Simulation summary

r2SCAN meta-GGA predicts that an O atom (bonded to 1 In and 2 Ga; 3.44 Å from the defect) at an O vacancy (charge +2; the missing O was bonded to 1 In and 1 Ga; nearest metals In at 2.3 Å, Zn at 2.9 Å, Ga at 3.1 Å, In at 3.2 Å and In at 3.3 Å) in amorphous InGaZnO4 quenched at 3 K/ps (remark: such values missed their lab check; a learned potential made the glass; includes a lasting rearrangement of the glass) has a ¹⁷O NMR quadrupolar coupling parameter C_Q of -3.70 MHz and a η (EFG) of 0.86.
HSE06 on r2SCAN geometries gives an O atom (bonded to 3 Ga at 1.86 to 1.89 Å) in amorphous ternary oxide containing gallium and zinc in a mole ratio of 2 to 1 (defect-free, quenched sample 5) (remark: such values missed their lab check; a learned potential made the glass) a ¹⁷O NMR quadrupolar coupling parameter C_Q of 5.69 MHz.
HSE06 on r2SCAN geometries gives an O atom (bonded to 1 In and 2 Ga at 1.86 to 2.10 Å) in amorphous ternary oxide containing indium and gallium in a mole ratio of 2 to 1 (defect-free, quenched sample 7) (remark: such values missed their lab check; a learned potential made the glass) a ¹⁷O NMR quadrupolar coupling parameter C_Q of 4.54 MHz.
LAK on r2SCAN geometries gives an O atom (bonded to 1 Ga and 2 Zn; 3.02 Å from the defect) at an O vacancy holding one H (charge +1; as H on metal; the missing O was bonded to 2 Ga and 1 Zn; nearest metals Ga at 1.8 Å, Zn at 2.0 Å, Ga at 2.8 Å, Ga at 3.5 Å and Ga at 3.6 Å) in amorphous ternary oxide containing gallium and zinc in a mole ratio of 1 to 1 (remark: such values missed their lab check; a learned potential made the glass; the sign means little, as η is near 1) a ¹⁷O NMR quadrupolar coupling parameter C_Q of 4.66 MHz.
r2SCAN meta-GGA predicts that an O atom (bonded to 3 In; 3.59 Å from the defect) at interstitial H (charge -1; as a hydroxyl; nearest metals Ga at 2.3 Å, Ga at 2.5 Å, In at 2.5 Å, In at 3.2 Å and In at 3.2 Å) in amorphous ternary oxide containing indium and gallium in a mole ratio of 1 to 1 (remark: such values missed their lab check; a learned potential made the glass; metals trap two of the electrons, and in HSE06 such forms are almost never as stable as charge +1; includes a lasting rearrangement of the glass) has a ¹⁷O NMR quadrupolar coupling parameter C_Q of 5.47 MHz and a η (EFG) of 0.21.
r2SCAN meta-GGA gives an O atom (bonded to 2 In, 1 Ga and 1 Zn at 1.86 to 2.54 Å) in a-In–Ga–Zn–O with cation ratio In:Ga:Zn = 4:1:1 (defect-free, quenched sample 7) (remark: such values missed their lab check; a learned potential made the glass) a ¹⁷O NMR quadrupolar coupling parameter C_Q of 3.03 MHz and a η (EFG) of 0.73.
r2SCAN meta-GGA gives an O atom (bonded to 3 In; 3.35 Å from the defect) at interstitial H (charge +1; as a hydroxyl; nearest metals In at 2.5 Å, Ga at 2.6 Å, Zn at 2.6 Å, In at 2.6 Å and In at 2.7 Å) in a-In–Ga–Zn–O with cation ratio In:Ga:Zn = 3:1:1 (remark: such values missed their lab check; a learned potential made the glass) a ¹⁷O NMR quadrupolar coupling parameter C_Q of 4.39 MHz and a η (EFG) of 0.76.
r2SCAN meta-GGA predicts that an O atom (bonded to 2 In and 1 Ga at 2.00 to 2.09 Å) in a-In–Ga–Zn–O with cation ratio In:Ga:Zn = 2:3:1 (defect-free, quenched sample 8) (remark: such values missed their lab check; a learned potential made the glass) has a ¹⁷O NMR quadrupolar coupling parameter C_Q of 3.46 MHz and a η (EFG) of 0.62.
r2SCAN meta-GGA predicts that an O atom (bonded to 4 Zn; 3.64 Å from the defect) at an O vacancy (charge +2; the missing O was bonded to 1 Ga and 2 Zn; nearest metals Ga at 2.4 Å, Zn at 2.7 Å, Zn at 2.7 Å, Zn at 2.7 Å and Zn at 2.8 Å) in amorphous ternary oxide containing gallium and zinc in a mole ratio of 1 to 5 (remark: such values missed their lab check; a learned potential made the glass) has a ¹⁷O NMR quadrupolar coupling parameter C_Q of -1.60 MHz and a η (EFG) of 0.78.
LAK on r2SCAN geometries predicts that an O atom (bonded to 2 Ga and 1 Zn; 3.43 Å from the defect) at interstitial H (charge +1; as a hydroxyl; nearest metals Ga at 2.5 Å, In at 2.5 Å, Ga at 2.8 Å, Zn at 2.9 Å and In at 2.9 Å) in a-In–Ga–Zn–O with cation ratio In:Ga:Zn = 2:1:3 (remark: such values missed their lab check; a learned potential made the glass; the sign means little, as η is near 1) has a ¹⁷O NMR quadrupolar coupling parameter C_Q of -3.81 MHz.
HSE06 on r2SCAN geometries gives an O atom (bonded to 1 Ga and 2 Zn at 1.81 to 1.90 Å) (the lower in coupling of 2 such) in amorphous ternary oxide containing gallium and zinc in a mole ratio of 1 to 2 (defect-free, quenched sample 7) (remark: such values missed their lab check; a learned potential made the glass) a ¹⁷O NMR quadrupolar coupling parameter C_Q of 5.07 MHz.
r2SCAN meta-GGA predicts that an O atom (bonded to 2 In and 1 Ga; 2.50 Å from the defect) at interstitial H (charge +1; as a hydroxyl; nearest metals Zn at 2.4 Å, In at 2.6 Å, In at 2.7 Å, Zn at 2.9 Å and Zn at 3.0 Å) in a-In–Ga–Zn–O with cation ratio In:Ga:Zn = 1:1:2 (remark: such values missed their lab check; a learned potential made the glass) has a ¹⁷O NMR quadrupolar coupling parameter C_Q of 4.51 MHz and a η (EFG) of 0.67.
HSE06 on r2SCAN geometries gives an O atom (bonded to 3 Ga; 2.62 Å from the defect) (the lower in coupling of 2 such) at interstitial H (charge -1; as H on metal; nearest metals Ga at 1.6 Å, Ga at 2.6 Å, Ga at 2.7 Å, Ga at 2.8 Å and Zn at 2.9 Å) in amorphous Ga-Zn oxide (Ga:Zn = 5:1) (remark: such values missed their lab check; a learned potential made the glass; usually not the lowest form at this charge; the sign means little, as η is near 1) a ¹⁷O NMR quadrupolar coupling parameter C_Q of 4.07 MHz.
HSE06 on r2SCAN geometries predicts that an O atom (bonded to 2 In and 2 Zn at 1.99 to 2.25 Å) in amorphous ternary oxide containing indium and zinc in a mole ratio of 1 to 2 (defect-free, quenched sample 6) (remark: such values missed their lab check; a learned potential made the glass) has a ¹⁷O NMR quadrupolar coupling parameter C_Q of 2.29 MHz.
r2SCAN meta-GGA predicts that an O atom (bonded to 3 In and 1 Zn at 2.02 to 2.21 Å) in a-In–Ga–Zn–O with cation ratio In:Ga:Zn = 3:2:1 (defect-free, quenched sample 4) (remark: such values missed their lab check; a learned potential made the glass) has a ¹⁷O NMR quadrupolar coupling parameter C_Q of 1.58 MHz and a η (EFG) of 0.71.
HSE06 on r2SCAN geometries gives an O atom (bonded to 4 Zn; 2.97 Å from the defect) (the lower in coupling of 2 such) at an O vacancy holding one H (charge +1; as H on metal; the missing O was bonded to 4 Zn; nearest metals Zn at 1.9 Å, Zn at 2.0 Å, Zn at 2.0 Å, Zn at 2.6 Å and In at 3.0 Å) in amorphous In-Zn oxide (In:Zn = 1:5) (remark: such values missed their lab check; a learned potential made the glass; the sign means little, as η is near 1) a ¹⁷O NMR quadrupolar coupling parameter C_Q of -1.56 MHz.
HSE06 on r2SCAN geometries predicts that an O atom (bonded to 2 In and 1 Zn; 2.78 Å from the defect) at an O vacancy (charge +2; the missing O was bonded to 2 Ga and 2 Zn; nearest metals Ga at 2.1 Å, Zn at 2.2 Å, Zn at 2.5 Å, Ga at 2.6 Å and Ga at 3.4 Å) in amorphous In-Ga-Zn oxide (In:Ga:Zn = 1:2:1) (remark: such values missed their lab check; a learned potential made the glass) has a ¹⁷O NMR quadrupolar coupling parameter C_Q of 5.41 MHz.
r2SCAN meta-GGA gives an O atom (bonded to 2 Ga and 1 Zn at 1.84 to 1.96 Å) in a-In–Ga–Zn–O with cation ratio In:Ga:Zn = 1:4:1 (defect-free, quenched sample 7) (remark: such values missed their lab check; a learned potential made the glass; the sign means little, as η is near 1) a ¹⁷O NMR quadrupolar coupling parameter C_Q of 3.49 MHz and a η (EFG) of 0.99.
r2SCAN meta-GGA gives an O atom (bonded to 3 In and 1 Ga; 3.84 Å from the defect) at interstitial H (charge -1; as H on metal; nearest metals Ga at 1.7 Å, In at 2.3 Å, Ga at 2.9 Å, Ga at 3.2 Å and In at 3.3 Å) in amorphous In-Ga oxide (In:Ga = 3:1) (remark: such values missed their lab check; a learned potential made the glass; usually not the lowest form at this charge) a ¹⁷O NMR quadrupolar coupling parameter C_Q of -1.60 MHz and a η (EFG) of 0.83.
HSE06 on r2SCAN geometries predicts that an O atom (bonded to 5 In at 2.16 to 2.53 Å) in non-crystalline In2O3 (defect-free, quenched sample 5) (remark: such values missed their lab check; a learned potential made the glass) has a ¹⁷O NMR quadrupolar coupling parameter C_Q of -1.59 MHz.
LAK on r2SCAN geometries gives an O atom (bonded to 1 In and 2 Ga; 3.21 Å from the defect) at an O vacancy (charge +2; the missing O was bonded to 1 In and 2 Ga; nearest metals Ga at 1.7 Å, Ga at 2.3 Å, In at 2.5 Å, Ga at 3.0 Å and Ga at 3.2 Å) in amorphous ternary oxide containing indium and gallium in a mole ratio of 1 to 5 (remark: such values missed their lab check; a learned potential made the glass; the sign means little, as η is near 1) a ¹⁷O NMR quadrupolar coupling parameter C_Q of -4.49 MHz.
HSE06 on r2SCAN geometries gives an O atom (bonded to 2 In and 1 Zn; to 3 In and 1 Zn without the defect; 3.37 Å from the defect) at an O vacancy (charge +2; the missing O was bonded to 1 In and 2 Ga; nearest metals Ga at 1.7 Å, Ga at 2.2 Å, In at 2.3 Å, Zn at 3.1 Å and In at 3.3 Å) in a-In–Ga–Zn–O with cation ratio In:Ga:Zn = 2:1:1 (remark: such values missed their lab check; a learned potential made the glass; includes a lasting rearrangement of the glass) a ¹⁷O NMR quadrupolar coupling parameter C_Q of 3.39 MHz.
HSE06 on r2SCAN geometries gives an O atom (bonded to 1 In, 1 Ga and 2 Zn; 3.51 Å from the defect) at an O vacancy (charge 0; the missing O was bonded to 2 In and 2 Zn; nearest metals Zn at 1.8 Å, In at 1.9 Å, Zn at 2.1 Å, In at 2.4 Å and Ga at 3.4 Å) in a-In–Ga–Zn–O with cation ratio In:Ga:Zn = 4:2:3 (remark: such values missed their lab check; a learned potential made the glass; the sign means little, as η is near 1) a ¹⁷O NMR quadrupolar coupling parameter C_Q of -1.05 MHz.
LAK on r2SCAN geometries predicts that an O atom (bonded to 4 Zn; 3.38 Å from the defect) at an O vacancy with one H 3.4 Å away (charge -1; as H on metal; the missing O was bonded to 4 Zn; the metals nearest to the vacant site are In at 1.8 Å, Zn at 1.9 Å, Zn at 1.9 Å, Zn at 2.7 Å and Zn at 3.1 Å) in amorphous ternary oxide containing indium and zinc in a mole ratio of 1 to 3 (remark: such values missed their lab check; a learned potential made the glass; it may ionize in a larger cell; metals trap two of the electrons, and in HSE06 such forms are almost never as stable as charge +1) has a ¹⁷O NMR quadrupolar coupling parameter C_Q of 2.60 MHz.